First-principles data

Task: estimate the rev-vdW-DF2 on r²SCAN+rVV10 geometries result for one N2 molecule in densified SiO$_2$ glass (at one cell's bottleneck, in a ring of 8 Si and 8 O atoms, centred 1.66 Å from the nearest atom of the undisturbed glass, closest contact N to O 2.49 Å) (remark: not checked against measurements; the glass is a bond-switching model).
Answer: permeation energy barrier ΔE$_{perm}$ (top of the easiest pathway through the glass, with the free gas as zero) 2.03 eV and migration energy E$_m$ (deepest site to the peak of the lowest-barrier path across the glass) 2.08 eV

Task: estimate the r²SCAN on r²SCAN+rVV10 geometries result for one N2 molecule in porous OSG (SiCOH) with CH3/Si = 2/3 (Si$_{27}$C$_{18}$O$_{45}$H$_{54}$ cell) (remark: not checked against measurements; the glass is a bond-switching model; in some cells a lower path may be missing, or the top is approximate, as no saddle converged, or what the saddle joins is unconfirmed).
Answer: permeation energy barrier ΔE$_{perm}$ (top of the easiest pathway through the glass, with the free gas as zero), median value for 5 cells -0.02 eV and median diffusion barrier over 5 cells (highest point on the lowest-barrier path through the glass, relative to the lowest-energy site) 0.02 eV